| formula | symmetry | system | method | remark | result | lab value |
|---|---|---|---|---|---|---|
| EuHg$_3$ | - | (0001)-cut slab, around 8 angstroms thick, outermost europium swapped out for lanthanum | PBEsol | - | mean distance to the nearest neighbour 3.153 Å; height between the outermost atoms 5.244 Å; distance from a replaced site to the nearest atom of the rest of the film 3.190 Å | - |
| rhombohedral gold (Au) | R$\bar{3}$m, no. 166 | (0001) surface, film thickness 7.1 Å | EAM (force field) | - | surface energy 0.79 J/m² | Au (Fm-3m): mean surface energy = 1.4 J/m² (solid-vapor) |
| trigonal CI$_2$Y$_2$ | P$\bar{3}$m1, no. 164 | V$_\text{Y}^{0}$, 45-atom supercell, referenced to the pure elements | LDA | doubtful: it includes the strain energy of another functional's geometry | formation energy 6.72 eV | - |
| tetragonal Ga$_2$In$_2$Mg | P4/mbm, no. 127 | Hg$_\text{In}$, site fraction 1/12 | AM05 | - | density of states within about 0.4 eV of the Fermi level 0.438 states/eV per atom | - |